Simulation summary

amorphous HfO2 with 6.7 OH/nm², reaction O-H* + HfCl4 → O-HfCl3* + HCl at a full inhibitor layer of 1-hexyne (bound by BuCCH + OH* → C6H9* + H2O; 5.0 per nm²), in-plane cell area 1.19 nm², pressure of the gas 10 Pa by transition-state theory on ωB97M-V//r²SCAN+rVV10 (remark: not checked against measurements; one patch of a glass that a learned potential made; with estimated vibrations) -> activation energy for reaction out of the adsorbed state from the Arrhenius equation at 250 °C 0.05 eV
bare TiN(100) surface, tricarbonyl(trimethylenemethane)ruthenium adsorbed on a full inhibitor layer of dichlorodimethylsilane (bound by SiMe2Cl2 → SiC2H6Cl* + Cl*; 1.7 per nm²), less one molecule per cell,, in-plane cell area 1.78 nm², pressure of the gas 10 Pa by transition-state theory on rev-vdW-DF2//r²SCAN+rVV10 (remark: not checked against measurements; its electronic state is in doubt; with estimated vibrations) -> log10 θ_mol,eq (fractional, non-reactive) at 250 °C -6.4